DFT (r2SCAN) predicts that ordered Sn0.25Ge0.5Si0.25O2 (Immm, #71) has a formation energy of -2.02 eV/atom.
DFT (r2SCAN) gives Ge2Sb2Se5 (Cm, #8) a shortest distance from Ge to its first shell of neighbours of 2.532 Å and a longest distance from Ge to its first shell of neighbours of 3.277 Å.
DFT-PBE gives LiCoF4 (P2_1/c, #14) (+2% uniaxial strain along [010]) a net magnetic moment of 0.00 μB/atom.
MACE-MPA-0 (machine-learned potential) gives Na5F3Cl2 (R-3m, #166) (at 3 GPa) a volume of 15.7 Å³/atom.
DFT-PBEsol predicts that TiZnGa2 (P4/mmm, #123) has a density of states within about 0.2 eV of the Fermi level of 0.304 states/eV per atom and a mean Fermi velocity of 6.389 10⁵ m/s.
DFT-PBE gives ordered SrZr0.5Ti0.5O3 (I4/m, #87) (+3% biaxial strain in the (110) plane, other dimensions held) (remark: doubtful: the result may have an error that comes from the set-up or the analysis) a mean electron effective mass of 0.80 m_e.
RPBE gives GeO2 (Fm-3m) (remark: doubtful: it includes the strain energy of another functional's geometry) a formation energy of -0.71 eV/atom. In the lab, GeO2 (phase not stated) shows a formation enthalpy of -131.7 kcal/mol (298 K).
revPBE predicts that Pb2ZrSnO6 (P4/mmm) (remark: doubtful) has a hole mass (harmonic mean over directions) of 1.721 m_e.